Y₈GeSe₃S₄ (R3̄m, no. 166)
functional: DFT (r2SCAN)
intraband plasma frequency: 3.64 eV
rms band velocity at the Fermi level: 5.61 ×10⁵ m/s
ρλ: 22.6 ×10⁻¹⁶ Ω m²
ωp,min: 3.32 eV
largest intraband plasma frequency: 3.78 eV
product of resistivity and electron mean free path along the most favourable axis: 20.9 ×10⁻¹⁶ Ω m²

CaAl₂GeO₆ (C2/c, no. 15)
functional: DFT (r2SCAN)
V/N: 12.2 A^3/atom

C₁₀H₈N₈Pt (C2/c, no. 15)
functional: r2SCAN+rVV10 shifted to the HSE06 gap
refractive index extrapolated to infinite wavelength: 2.02
high-frequency dielectric constant ε∞: 4.09
refractive index at 589 nm: 2.15
static electronic birefringence: 0.598
birefringence Δn at 589 nm: 0.738
Abbe number: 8.4

Pd8Au2In (C2/m)
functional: DFT (r2SCAN)
mean imaginary part of the interband dielectric function from 800 to 2500 nm: 50

HfRuB4 (Cmmm)
functional: DFT (r2SCAN)
mean imaginary part of the interband dielectric function from 800 to 2500 nm: 27

CaMg₄Ge₃ (P4/mmm, no. 123)
functional: DFT (r2SCAN)
shear modulus G: 35.4 GPa
E: 87.4 GPa
negative ratio of transverse to axial strain: 0.23
ρ_calc: 3.37 g/cm^3
K: 54.8 GPa
universal anisotropy index A^U: 0.27

Tl₂FeCl₄ (P2₁, no. 4)
functional: r2SCAN+U+rVV10
remark: Some of its fitted couplings may be false, so none of these values can be relied on
average iron spin moment with its induced spin polarisation included: 4 μB

Ba₃Y₂WO₉ (P3̄m1, no. 164)
functional: DFT (r2SCAN)
average QTAIM charge of Ba: 1.59 e
average QTAIM charge of Y: 2.19 e
average QTAIM charge of W: 3.15 e
average QTAIM charge of O: -1.37 e